DFT results

tetragonal ZnIn2SnAs4 (I-42m) by r²SCAN+rVV10 -> magnetic moment 0.00 μB per atom
Sr6CaHf(BO3)6 (R-3) by r²SCANh -> magnetic moment 0.00 μB per atom
double perovskite Sr2InOsO6 by r2SCAN meta-GGA -> magnetic moment 0.00 μB per atom
tetragonal Y4Te7 (P-42m) by r2SCAN meta-GGA -> magnetic moment 0.00 μB per atom
monoclinic NiAu2GeO4 (P2/m) by r²SCAN+U -> magnetic moment 0.00 μB per atom
orthorhombic YSc4Se6 (Cmcm) by r2SCAN meta-GGA -> magnetic moment 0.00 μB per atom
monoclinic InGa2Sb3 (Cc) by HSE06+D3 -> magnetic moment 0.00 μB per atom
Y3Ni4Ga4 (Immm) by r2SCAN meta-GGA (remark: the magnetic order is undecided) -> magnetic moment 0.04 μB per atom
La2Hf2O7 pyrochlore by r²SCAN+rVV10 -> magnetic moment 0.00 μB per atom
chalcopyrite CdGeAs2 (I-42d) by HSE06 hybrid DFT -> magnetic moment 0.00 μB per atom
tetragonal Li5Ba3Ag2 (P4/mbm) by r2SCAN meta-GGA -> magnetic moment 0.00 μB per atom
orthorhombic Sr2La2O5 (Cmce) by DFT (PBEsol) -> magnetic moment 0.00 μB per atom
monoclinic Pb3GeO5 (P2_1) by HSE06 hybrid DFT -> magnetic moment 0.00 μB per atom
Ge(TeO3)2 (P21/c) by r²SCANh -> magnetic moment 0.00 μB per atom
monoclinic GdCu2O4 (C2/c) by r²SCAN+U -> magnetic moment 0.00 μB per atom
hexagonal Ti3Si (P6_3/mmc) by r2SCAN meta-GGA -> magnetic moment 0.00 μB per atom
tetragonal NbGeAs (P4/nmm) by r2SCAN meta-GGA -> magnetic moment 0.00 μB per atom
hexagonal PrIr3B2 (P6/mmm) by r2SCAN meta-GGA (remark: 4f moments left out) -> magnetic moment 0.00 μB per atom
RuZn5 (Immm) by r2SCAN meta-GGA -> magnetic moment 0.00 μB per atom
L21 Ru2NbAl by r2SCAN meta-GGA -> magnetic moment 0.00 μB per atom
cubic La2InTe (Fm-3m) by r2SCAN meta-GGA -> magnetic moment 0.15 μB per atom
cubic CuNi4Se8 (F-43m) by r2SCAN meta-GGA -> magnetic moment 0.02 μB per atom
Dy2PdCu (P21/m) by r2SCAN meta-GGA (remark: 4f moments left out) -> magnetic moment 0.00 μB per atom
hexagonal BaSr3Mn4O12 (P-6m2) by r²SCAN+U -> magnetic moment 0.00 μB per atom